{"formula": "polar orthorhombic (Pca21) HfO2 with Er on 6.25% of the cation sites and compensating vacancies on 1.56% of the O sites", "case": "(001) film at 0% biaxial strain, one quasi-random Hf30Er2O63 cell, uniform polarization reversal with oxygen crossing the cation planes, through Pbcm", "xc": "PBEsol", "remark": "the same calculation in r2SCAN+rVV10 missed its lab check; real films switch at far lower fields", "intrinsic coercive field from the maximum slope of the switching path, forward [MV/cm]": 19.2, "homogeneous-switching coercive field from the path's steepest slope, backward [MV/cm]": 18.8}
{"formula": "amorphous InGaZn4O7 capped with amorphous Al2O3", "case": "O atom (bonded to 3 Zn at 1.96 to 2.07 Å and 1 In at 2.15 Å; 2.7 Å from the defect's centre; 2.8 Å into the amorphous InGaZn4O7 from the interface) at an O vacancy (charge 0; 2.2 Å into the amorphous InGaZn4O7 from the interface) in a stack", "xc": "r2SCAN ΔSCF on HSE06 geometries", "remark": "atoms' shifts narrowly missed their lab check; one small model of the interface", "O 1s BE shift vs. the same atom without the defect [eV]": -0.06}
{"formula": "4H-SiC", "sg": "P63mc", "case": "vanadium (V, which isn't a vacancy) on Si's site next to interstitial C, 4H polytype, charge +3, Cs symmetry, atom: the defect's C, with 2 C and 1 V as neighbours", "xc": "r²SCAN", "largest wavenumber from the one-atom partial Hessian (rest of the lattice frozen) [cm⁻¹]": 1186, "single-atom vibrational frequency along the axis of intermediate stiffness with all other atoms frozen [cm⁻¹]": 723, "Einstein wavenumber along the softest principal axis (all other atoms fixed) [cm⁻¹]": 488}
{"formula": "germanium (100) surface in the 2×1 reconstruction with one fluorine atom at each end of every dimer", "case": "etch step (*Ge)2(*GeF)GeF + H2O(g) + H2O(g) → (*Ge)2(*GeF)Ge(OH) + HF(g) + H2O(g) (H2O replacing F, with a second H2O as the proton's relay), 1.28 nm² cell", "xc": "r2SCAN+rVV10", "remark": "this method missed its lab check on barriers", "activation energy from the adsorbed state [eV]": 0.31, "relative TS energy (separated reactants = 0) [eV]": -1.24, "reverse barrier height measured from the adsorbed product state [eV]": 0.12, "overall energy barrier (largest increase from any state to a subsequent one, including desorption) [eV]": 1.71}
{"formula": "β-phase Si3N4(0001) at coverages of 6.0 NH2 nm⁻² and 6.0 NH nm⁻²", "case": "reaction N-H* + N-InMe2* → (N)2InMe* + CH4 (later ligand exchange; following N-H* + InMe3 → N-InMe2* + CH4; the grafted In is bonded to one N and two NH2 of the surface), 1.50 nm² cell", "xc": "RPBE//r2SCAN+rVV10", "remark": "not checked against measurements", "reaction energy to the separated products [eV]": -0.93, "energy change to the adsorbed products, before desorption [eV]": -0.84, "desorption energy of the gaseous byproduct [eV]": -0.09}
{"formula": "bare rutile GeO2(110)", "case": "ordered monolayer of the carboxylic acid C5H10O2 (R-COOH → RCOO* + H*, R = butyl, H* on a surface anion), 2.8 molecules per nm², 1 per cell", "xc": "r2SCAN+rVV10 on rev-vdW-DF2 geometries", "remark": "this kind of calculation missed its lab check; sensitive to the slab's thickness; such changes were mostly too negative", "coating-induced work function change Δφ from the vacuum level shift under flat-band conditions [eV]": -2.53}
{"formula": "ordered Ga0.75Al0.25P", "sg": "P-43m", "case": "substitutional Pt impurity at the Al site, an ordered alloy", "xc": "r²SCAN", "remark": "this charge state isn't settled", "dNN(Pt–P) at q = +1 [Å]": 2.30, "off-centre displacement of the Pt atom at charge +1 [Å]": 0.19, "dNN(Pt–P) at q = 0 [Å]": 2.31, "off-centre displacement of the Pt atom at charge 0 [Å]": 0.17, "dNN(Pt–P) at q = -1 [Å]": 2.32, "off-centre displacement of the Pt atom at charge -1 [Å]": 0.01}
{"formula": "zinc-blende InP", "sg": "F-43m", "case": "Ga on P's site, charge 0, spin 1, about C3v symmetry, nucleus: P with 4 In at 2.56 to 2.57 Å, 4.18 Å from the atom with the most spin, mean of 6 alike", "xc": "HSE06", "remark": "the ground state is unsure; the isotropic part lacks core polarization", "smallest-magnitude principal value of the ³¹P hyperfine tensor [MHz]": 22.6, "median-magnitude eigenvalue of A(³¹P) [MHz]": 23.4, "largest-magnitude eigenvalue of A(³¹P) [MHz]": 59.9}